First-principles data

Calculations on the (100) surface of K4SrU3O12 (space group Im-3m) (ending in K4O2 over O, from the bulk band edges) with HSE yield an electron affinity χ of 1.08 eV.